| Formula | Functional | Remark | log10(k_des/s⁻¹) at 200 °C | log10(k_des/s⁻¹) at 300 °C | log10(k_des/s⁻¹) at 400 °C |
|---|---|---|---|---|---|
| CH3NC(CH3)NCH2 adsorbed on Ni/Si-terminated NiSi(111) | detailed balance with unit sticking on optB88-vdW//rev-vdW-DF2 | the same calculation in rev-vdW-DF2 missed its lab check on binding energies | -14.0 | -8.1 | -4.0 |
| SiI2 on Si/Ti-terminated Ti5Si3(0001) | detailed balance with unit sticking on r2SCAN+rVV10//rev-vdW-DF2 | the same calculation in rev-vdW-DF2 missed its lab check on binding energies; run without spin, with rev-vdW-DF2's change with spin added; the program warned about an electronic state; some starts fell apart, so it may be short-lived | -26.8 | -19.1 | -13.8 |
| MoO2I2 adsorbed on Si-terminated tetragonal MoSi2(112) | detailed balance with unit sticking on rev-vdW-DF2 | this method missed its lab check on binding energies; the surface itself rearranges; some starts fell apart, so it may be short-lived | -15.6 | -9.7 | -5.6 |
| H2 adsorbed on Al/Rh-terminated RhAl(110) | detailed balance with unit sticking on RPBE//rev-vdW-DF2 | the same calculation in rev-vdW-DF2 missed its lab check on binding energies | 11.7 | 12.1 | 12.5 |
| MoO2Br adsorbed on Si-terminated Mo3Si(110) | detailed balance with unit sticking on r2SCAN+rVV10//rev-vdW-DF2 | the same calculation in rev-vdW-DF2 missed its lab check on binding energies | -29.0 | -20.7 | -14.8 |
| HfBr3 adsorbed on Hf/N-terminated HfN(100) | detailed balance with unit sticking on r2SCAN+rVV10//rev-vdW-DF2 | the same calculation in rev-vdW-DF2 missed its lab check on binding energies | -31.5 | -22.9 | -16.8 |
| AlH(CH3)F on Al-terminated RuAl(100) | detailed balance with unit sticking on rev-vdW-DF2 | this method missed its lab check on binding energies | -5.9 | -1.7 | 1.2 |
| MoOBr2 on Si-terminated Mo5Si3(110) | detailed balance with unit sticking on RPBE//rev-vdW-DF2 | the same calculation in rev-vdW-DF2 missed its lab check on binding energies | -6.2 | -1.7 | 1.4 |